Crystal & Symmetry & System & Method & Remark & Result \\
\hline
Hg4SnGeSe8 & C2 & +1.2% uniaxial strain along [010] & PET-OMAD-S (machine-learned potential) & - & strain energy per atom 0.348 meV/atom; uniaxial stress σ (positive in tension) 0.366 GPa \\
LiAu$_3$ & I4/mmm, #139 & (001) biaxial strain, ε = +1.5% & PET-MAD-S 1.6 (machine-learned potential) & - & strain energy per atom 1.980 meV/atom; mean in-plane stress σ$_∥$ (positive = tensile) 1.145 GPa \\
In$_7$P$_3$Sb$_4$ & Imm2, #44 & -0.5% uniaxial deformation along [100] & PBE & - & strain energy per atom 0.132 meV/atom; uniaxial stress σ (positive in tension) -0.279 GPa \\
Ba$_2$SrTi$_3$O$_9$ & Cmmm, #65 & +1.2% uniaxial deformation along [100] & r2SCAN & - & strain energy per atom 1.529 meV/atom; uniaxial stress σ (positive in tension) 3.514 GPa \\
Ba$_2$ZrTiO$_6$ & Pmm2, #25 & (010) biaxial strain, ε = -0.5% & PBE & - & strain energy per atom 0.695 meV/atom; mean in-plane stress σ$_∥$ (positive = tensile) -1.307 GPa \\
HfSi$_2$N$_4$ & R3m, #160 & (11-20) biaxial strain, ε = -1% & MACE-MPA-0 (machine-learned potential) & - & strain energy per atom 1.733 meV/atom; mean in-plane stress σ$_∥$ (positive = tensile) -2.686 GPa \\
Ce$_2$ZrO$_6$ & Immm, #71 & (100) biaxial strain, ε = +1.5% & MACE-MPA-0 (machine-learned potential) & - & strain energy per atom 4.783 meV/atom; mean in-plane stress σ$_∥$ (positive = tensile) 3.964 GPa \\
SrScCu$_{10}$ & P6/mmm, #191 & -1.5% uniaxial deformation along [0001] & PET-OMat-S (machine-learned potential) & - & strain energy per atom 1.306 meV/atom; uniaxial stress σ (positive in tension) -1.857 GPa \\
Ni$_3$Fe & R-3m, #166 & (0001) biaxial strain, ε = +3% & EAM (force field) & - & strain energy per atom 19.41 meV/atom; mean in-plane stress σ$_∥$ (positive = tensile) 8.508 GPa \\
Zn$_2$NCl & P3m1, #156 & (0001) biaxial strain, ε = +1% & SevenNet-0+D3(BJ) (machine-learned potential) & - & strain energy per atom 2.025 meV/atom; mean in-plane stress σ$_∥$ (positive = tensile) 1.874 GPa \\
PtNiSi & F-43m, #216 & (110) biaxial strain, ε = -3% & PBEsol & doubtful & strain energy per atom 22.42 meV/atom \\
TaNbO$_5$ & Pmn2$_1$, #31 & (001) biaxial strain, ε = +2.4% & PBE & - & strain energy per atom 11.14 meV/atom; mean in-plane stress σ$_∥$ (positive = tensile) 5.201 GPa \\
La$_3$Sc$_2$N$_5$ & C2/m, #12 & (001) plane strained biaxially by +1.5%, remaining dimensions unchanged & PBEsol & - & strain energy per atom 6.727 meV/atom; mean in-plane stress σ$_∥$ (positive = tensile) 4.711 GPa \\
L12 Fe$_3$Ga & - & -0.8% uniaxial deformation along [001] & PET-OMat-S (machine-learned potential) & - & strain energy per atom 0.094 meV/atom; uniaxial stress σ (positive in tension) -0.347 GPa \\
Sn$_4$S$_5$Se$_3$ & Cm, #8 & (001) plane strained biaxially by -2.4%, remaining dimensions unchanged & SevenNet-0 (machine-learned potential) & - & strain energy per atom 7.296 meV/atom; mean in-plane stress σ$_∥$ (positive = tensile) -2.022 GPa \\
CuAu-type GaInP$_2$ & - & (001) plane strained biaxially by +2.4%, remaining dimensions unchanged & GFN1-xTB (tight binding) & - & strain energy per atom 12.93 meV/atom; mean in-plane stress σ$_∥$ (positive = tensile) 3.389 GPa \\
Hf$_2$ZrN$_2$ & R-3m, #166 & (10-10) biaxial strain, ε = +1.2% & PET-OMAD-S (machine-learned potential) & - & strain energy per atom 4.655 meV/atom; mean in-plane stress σ$_∥$ (positive = tensile) 4.400 GPa \\
MgZn$_3$O$_4$ & R3m, #160 & -3% uniaxial deformation along [1-100] & rigid-ion Morse (force field) & - & strain energy per atom 2.818 meV/atom; uniaxial stress σ (positive in tension) -2.304 GPa \\
W$_3$Mo$_2$CrN$_6$ & C2/m, #12 & (001) biaxial strain, ε = -1.2% & MACE-MPA-0 (machine-learned potential) & - & strain energy per atom 6.580 meV/atom; mean in-plane stress σ$_∥$ (positive = tensile) -9.239 GPa \\
rocksalt calcium sulfide & - & -1% uniaxial deformation along [001] & B3LYP & doubtful: it includes the strain energy of another functional's geometry & strain energy per atom 2.018 meV/atom \\
Mn$_2$ZnAl & P4/mmm, #123 & shear strain of +2.25% between the [110] and [001] directions & PET-OMat-S (machine-learned potential) & - & strain energy per atom 2.204 meV/atom; shear stress τ 2.384 GPa \\
Sr2NCl & R-3m & -4.5% biaxial strain in the (0001) plane & LAK & - & strain energy per atom 39.39 meV/atom; mean in-plane stress σ$_∥$ (positive = tensile) -6.094 GPa \\
Au$_7$Cu$_3$ & C2, #5 & (100) biaxial strain, ε = +1.5% & PBE & doubtful & strain energy per atom 1.938 meV/atom \\
FePtNi$_6$ & Cmcm, #63 & (010) biaxial strain, ε = +0.75% & EAM (force field) & - & strain energy per atom 1.307 meV/atom; mean in-plane stress σ$_∥$ (positive = tensile) 2.489 GPa \\
GaAl$_5$N$_3$P$_3$ & Cm, #8 & (001) plane strained biaxially by +1%, remaining dimensions unchanged & MACE-MPA-0 (machine-learned potential) & - & strain energy per atom 2.125 meV/atom; mean in-plane stress σ$_∥$ (positive = tensile) 2.218 GPa \\
LaBiAl$_2$O$_6$ & R32, #155 & shear strain of +1.12% between the [1-100] and [0001] directions & MACE-MPA-0+D3(BJ) (machine-learned potential) & doubtful: the cells may differ in a second way, such as a distortion that only some of them made, so their differences needn't come from the stated change & strain energy per atom -1.530 meV/atom; shear stress τ 0.383 GPa \\
InGa$_3$Al$_2$N$_6$ & P-4m2, #115 & (110) biaxial strain, ε = -2.25% & PET-OMat-S (machine-learned potential) & - & strain energy per atom 9.898 meV/atom; mean in-plane stress σ$_∥$ (positive = tensile) -6.014 GPa \\
ScIn$_2$GaO$_6$ & R3, #146 & (0001) plane strained biaxially by +3%, remaining dimensions unchanged & PBEsol & - & strain energy per atom 28.08 meV/atom; mean in-plane stress σ$_∥$ (positive = tensile) 11.90 GPa \\
LiScS$_2$ & R-3m, #166 & (0001) biaxial strain, ε = -2% & PBEsol & - & strain energy per atom 7.114 meV/atom; mean in-plane stress σ$_∥$ (positive = tensile) -3.330 GPa \\
LaYAl$_2$O$_6$ & R32, #155 & (10-10) plane strained biaxially by +1.5%, remaining dimensions unchanged & r2SCAN & doubtful: the cells may differ in a second way, such as a distortion that only some of them made, so their differences needn't come from the stated change & strain energy per atom 5.850 meV/atom; mean in-plane stress σ$_∥$ (positive = tensile) 6.539 GPa \\
In$_3$P$_2$As & P3m1, #156 & (0001) biaxial strain, ε = +0.75% & PET-OMat-S+D3(BJ) (machine-learned potential) & - & strain energy per atom 1.079 meV/atom; mean in-plane stress σ$_∥$ (positive = tensile) 0.895 GPa \\
NbNi$_9$Al$_2$ & P4/mmm, #123 & ε = +1.5% along [100], all other strain components zero & optB88-vdW & - & strain energy per atom 2.223 meV/atom; uniaxial stress σ (positive in tension) 3.645 GPa \\